3C-SiC (F-43m), Li on C's site, charge +3, Li relaxed off the site, like an interstitial beside a vacancy, no free-carrier scattering, 1e20 defects/cm³ by PBEsol (partly with r2SCAN force constants) + T-matrix and Boltzmann transport (remark: the same calculation in r2SCAN missed its lab check on dopants that give free carriers; the defect's scattering is probably a little low; may not be converged in the phonon mesh; from a small supercell, whose images affect the defect strongly) => lattice thermal conductivity (T = 300 K, boundary mean free path Λb = 20 nm) 27.1 W/m-K, lattice thermal conductivity (T = 300 K, boundary mean free path Λb = 100 nm) 54.1 W/m-K, lattice thermal conductivity (T = 300 K, boundary mean free path Λb = 1000 nm) 87.8 W/m-K
β-Si3N4 (P63/m), Cr on Si's site, neutral, 2 unpaired electrons, 1e20 defects/cm³, averaged over directions by PBEsol (partly with r2SCAN force constants) + T-matrix and Boltzmann transport (remark: the same calculation in r2SCAN missed its lab check; leaves out scattering by the defect's spin or reorientation; this method makes the pure crystal's conductivity far too high) => phonon thermal conductivity at 300 K with the defect's mass mismatch but unchanged force constants 131 W/m-K, phonon thermal conductivity at 300 K with defect-induced force-constant changes but no mass difference 105 W/m-K
aluminum nitride (AlN), Asᵢ, charge state -1, free-carrier scattering neglected, directionally averaged by r2SCAN + T-matrix and Boltzmann transport (remark: this method missed its lab check on dopants that give free carriers; the defect's scattering is probably a little low; rough, as an atom is too loosely held to be harmonic) => phonon thermal conductivity at 300 K and a defect density of 1 × 10¹⁷ cm⁻³ 339 W/m-K, κ_lat(300 K) at a defect concentration of 1×10¹⁸ cm⁻³ 308 W/m-K, κph (T = 300 K, n_def = 1 × 10¹⁹ cm⁻³) 204 W/m-K, kph (300 K, defect conc. 1e20 cm⁻³) 68.8 W/m-K
cubic BN, Hf_B, defects of charge +1, ignoring scattering from mobile carriers by r2SCAN + T-matrix and Boltzmann transport (remark: this method missed its lab check on dopants that give free carriers; the defect's scattering is probably a little low) => phonon thermal conductivity at 300 K and a defect density of 1 × 10¹⁷ cm⁻³ 809 W/m-K, κ_lat(300 K) at a defect concentration of 1×10¹⁸ cm⁻³ 774 W/m-K, κph (T = 300 K, n_def = 1 × 10¹⁹ cm⁻³) 605 W/m-K, kph (300 K, defect conc. 1e20 cm⁻³) 251 W/m-K, lattice part of the thermal conductivity at 300 K with 1 × 10²¹ defects per cm³ 52.0 W/m-K
Si, Mn_Si, uncharged, 3 unpaired e⁻ by r2SCAN + T-matrix and Boltzmann transport (remark: this method missed its lab check; leaves out scattering by the defect's spin or reorientation; rough, as it's largely extrapolated to long waves; rough, as its electronic state depends on the k-points; sensitive to a small gap between the defect's levels) => lattice part of the thermal conductivity at 300 K with 1 × 10²¹ defects per cm³ 9.14 W/m-K
wurtzite GaN (P63mc), vacancy on Ga's site, charge -3, no free-carrier scattering, averaged over directions by r2SCAN + T-matrix and Boltzmann transport (remark: this method missed its lab check on dopants that give free carriers; the defect's scattering is probably a little low; a lower structure may have been missed; this charge state may not be the stable one) => phonon thermal conductivity at 300 K and a defect density of 1 × 10¹⁷ cm⁻³ 240 W/m-K, κ_lat(300 K) at a defect concentration of 1×10¹⁸ cm⁻³ 233 W/m-K, κph (T = 300 K, n_def = 1 × 10¹⁹ cm⁻³) 189 W/m-K, kph (300 K, defect conc. 1e20 cm⁻³) 89.0 W/m-K, lattice part of the thermal conductivity at 300 K with 1 × 10²¹ defects per cm³ 28.2 W/m-K
alpha-Al2O3 (R-3c), Gd on Al's site, neutral, 1e20 defects/cm³ by r2SCAN + T-matrix and Boltzmann transport (remark: this method missed its lab check; may not be converged in the phonon mesh) => κ_lat perpendicular to c at 300 K 24.9 W/m-K, κph(300 K) along c 25.9 W/m-K
C (Fd-3m), interstitial Zn, charge +2, no free-carrier scattering by r2SCAN + T-matrix and Boltzmann transport (remark: this method missed its lab check on dopants that give free carriers; may not be converged in the phonon mesh) => phonon thermal conductivity at 300 K and a defect density of 1 × 10¹⁷ cm⁻³ 2310 W/m-K, κ_lat(300 K) at a defect concentration of 1×10¹⁸ cm⁻³ 2090 W/m-K, κph (T = 300 K, n_def = 1 × 10¹⁹ cm⁻³) 1180 W/m-K, kph (300 K, defect conc. 1e20 cm⁻³) 300 W/m-K
rhombohedral zinc indium gallium oxide (ZnInGaO₄) (#160), Al_Ga, ordered model, q = 0, defect density 1e20 cm⁻³, orientational average by r2SCAN + T-matrix and Boltzmann transport (remark: this method missed its lab check; the real, disordered material conducts heat much less well) => lattice thermal conductivity (T = 300 K, boundary mean free path Λb = 20 nm) 5.51 W/m-K, lattice thermal conductivity (T = 300 K, boundary mean free path Λb = 100 nm) 9.96 W/m-K, lattice thermal conductivity (T = 300 K, boundary mean free path Λb = 1000 nm) 17.0 W/m-K
rutile SnO₂ (#136), vacancy on the Sn sublattice, charge state -4, free-carrier scattering neglected, defect concentration 1 × 10²⁰ cm⁻³, directionally averaged by PBEsol (partly with r2SCAN force constants) + T-matrix and Boltzmann transport (remark: the same calculation in r2SCAN missed its lab check on dopants that give free carriers; the defect's scattering is probably a little low; the change in the bonds probably reaches beyond the atoms calculated; a lower structure may have been missed; this charge state may not be the stable one) => lattice thermal conductivity (T = 300 K, boundary mean free path Λb = 20 nm) 7.37 W/m-K, lattice thermal conductivity (T = 300 K, boundary mean free path Λb = 100 nm) 11.1 W/m-K, lattice thermal conductivity (T = 300 K, boundary mean free path Λb = 1000 nm) 15.5 W/m-K
zinc-blende GaAs (F-43m), Sr on Ga's site, charge -1, Sr relaxed off the site, no free-carrier scattering, 1e20 defects/cm³ by r2SCAN + T-matrix and Boltzmann transport (remark: this method missed its lab check on dopants that give free carriers; rough, as an atom is too loosely held to be harmonic) => phonon thermal conductivity at 300 K with the defect's mass mismatch but unchanged force constants 41.2 W/m-K
aluminum arsenide (AlAs), Mo_Al, charge state +1, 2 unpaired electrons, free-carrier scattering neglected, defect concentration 1 × 10²⁰ cm⁻³ by r2SCAN + T-matrix and Boltzmann transport (remark: this method missed its lab check on dopants that give free carriers; the defect's scattering is probably a little low; leaves out scattering by the defect's spin or reorientation) => phonon thermal conductivity at 300 K with defect-induced force-constant changes but no mass difference 63.0 W/m-K
cubic BAs (#216), Ti_B, q = 0, S = 1/2, Ti displaced from the lattice site, akin to an interstitial–vacancy complex, defect density 1e20 cm⁻³ by PBEsol (partly with r2SCAN force constants) + T-matrix and Boltzmann transport (remark: the same calculation in r2SCAN missed its lab check; leaves out scattering by the defect's spin or reorientation; rough, as its electronic state depends on the k-points; sensitive to a small gap between the defect's levels) => phonon thermal conductivity at 300 K with the defect's mass mismatch but unchanged force constants 394 W/m-K, phonon thermal conductivity at 300 K with defect-induced force-constant changes but no mass difference 77.7 W/m-K
zinc oxide (ZnO), Liᵢ, charge state +1, free-carrier scattering neglected, directionally averaged by HSE06 (partly with r2SCAN force constants) + T-matrix and Boltzmann transport (remark: the same calculation in r2SCAN missed its lab check on dopants that give free carriers; the defect's scattering is probably a little low) => phonon thermal conductivity at 300 K and a defect density of 1 × 10¹⁷ cm⁻³ 54.1 W/m-K, κ_lat(300 K) at a defect concentration of 1×10¹⁸ cm⁻³ 54.0 W/m-K, κph (T = 300 K, n_def = 1 × 10¹⁹ cm⁻³) 52.4 W/m-K, kph (300 K, defect conc. 1e20 cm⁻³) 42.5 W/m-K, lattice part of the thermal conductivity at 300 K with 1 × 10²¹ defects per cm³ 21.9 W/m-K
alpha-Ga2O3 (R-3c), Fe on Ga's site, neutral, 5 unpaired electrons, 1e20 defects/cm³, averaged over directions by HSE06 (partly with r2SCAN force constants) + T-matrix and Boltzmann transport (remark: the same calculation in r2SCAN missed its lab check; leaves out scattering by the defect's spin or reorientation) => lattice thermal conductivity (T = 300 K, boundary mean free path Λb = 20 nm) 5.68 W/m-K, lattice thermal conductivity (T = 300 K, boundary mean free path Λb = 100 nm) 8.64 W/m-K, lattice thermal conductivity (T = 300 K, boundary mean free path Λb = 1000 nm) 12.5 W/m-K
B3 AlP, Si_P, charge state -1, free-carrier scattering neglected, defect concentration 1 × 10²⁰ cm⁻³ by r2SCAN + T-matrix and Boltzmann transport (remark: this method missed its lab check on dopants that give free carriers; the change in the bonds probably reaches beyond the atoms calculated) => phonon thermal conductivity at 300 K with the defect's mass mismatch but unchanged force constants 105 W/m-K
Ge, Zr_Ge, charge state 0, optimized geometry with off-center Zr, 1E20 defects/cc by PBEsol (partly with r2SCAN force constants) + T-matrix and Boltzmann transport (remark: the same calculation in r2SCAN missed its lab check; from a small supercell, whose images affect the defect strongly; the host's gap nearly or wholly closes in this functional) => lattice thermal conductivity (T = 300 K, boundary mean free path Λb = 20 nm) 4.92 W/m-K, lattice thermal conductivity (T = 300 K, boundary mean free path Λb = 100 nm) 8.14 W/m-K, lattice thermal conductivity (T = 300 K, boundary mean free path Λb = 1000 nm) 12.9 W/m-K
wurtzite BeO (#186), As_O, charge state -1, free-carrier scattering neglected, directionally averaged by PBEsol (partly with r2SCAN force constants) + T-matrix and Boltzmann transport (remark: the same calculation in r2SCAN missed its lab check on dopants that give free carriers; the defect's scattering is probably a little low; the change in the bonds probably reaches beyond the atoms calculated) => phonon thermal conductivity at 300 K and a defect density of 1 × 10¹⁷ cm⁻³ 370 W/m-K, κ_lat(300 K) at a defect concentration of 1×10¹⁸ cm⁻³ 361 W/m-K, κph (T = 300 K, n_def = 1 × 10¹⁹ cm⁻³) 301 W/m-K, kph (300 K, defect conc. 1e20 cm⁻³) 140 W/m-K, lattice part of the thermal conductivity at 300 K with 1 × 10²¹ defects per cm³ 39.1 W/m-K
magnesium oxide (MgO), N_O, defects of charge -1, ignoring scattering from mobile carriers by HSE06 (partly with r2SCAN force constants) + T-matrix and Boltzmann transport (remark: the same calculation in r2SCAN missed its lab check on dopants that give free carriers; the defect's scattering is probably a little low) => phonon thermal conductivity at 300 K and a defect density of 1 × 10¹⁷ cm⁻³ 54.9 W/m-K, κ_lat(300 K) at a defect concentration of 1×10¹⁸ cm⁻³ 54.8 W/m-K, κph (T = 300 K, n_def = 1 × 10¹⁹ cm⁻³) 54.5 W/m-K, kph (300 K, defect conc. 1e20 cm⁻³) 52.0 W/m-K, lattice part of the thermal conductivity at 300 K with 1 × 10²¹ defects per cm³ 40.6 W/m-K
indium phosphide (InP), Nb_In, defects of charge +2, ignoring scattering from mobile carriers by HSE06 (partly with r2SCAN force constants) + T-matrix and Boltzmann transport (remark: the same calculation in r2SCAN missed its lab check on dopants that give free carriers; the defect's scattering is probably a little low; from a small supercell, whose images affect the defect strongly) => phonon thermal conductivity at 300 K and a defect density of 1 × 10¹⁷ cm⁻³ 71.5 W/m-K, κ_lat(300 K) at a defect concentration of 1×10¹⁸ cm⁻³ 69.2 W/m-K, κph (T = 300 K, n_def = 1 × 10¹⁹ cm⁻³) 54.5 W/m-K, kph (300 K, defect conc. 1e20 cm⁻³) 25.6 W/m-K, lattice part of the thermal conductivity at 300 K with 1 × 10²¹ defects per cm³ 10.5 W/m-K
monoclinic HfO₂, Al_Hf, charge state -1, free-carrier scattering neglected, defect concentration 1 × 10²⁰ cm⁻³, directionally averaged by HSE06 (partly with r2SCAN force constants) + T-matrix and Boltzmann transport (remark: the same calculation in r2SCAN missed its lab check on dopants that give free carriers; the defect's scattering is probably a little low; the host's anharmonic force constants fit less well than usual) => lattice thermal conductivity (T = 300 K, boundary mean free path Λb = 20 nm) 4.75 W/m-K, lattice thermal conductivity (T = 300 K, boundary mean free path Λb = 100 nm) 7.13 W/m-K, lattice thermal conductivity (T = 300 K, boundary mean free path Λb = 1000 nm) 9.85 W/m-K
zinc-blende Ge₀.₅Si₀.₅, ordered structure model by PBEsol (partly with r2SCAN force constants) + Boltzmann transport (3- and 4-phonon scattering) (remark: not checked against measurements; the real, disordered material conducts heat much less well) => κL (300 K, isotopically pure) 148 W/m-K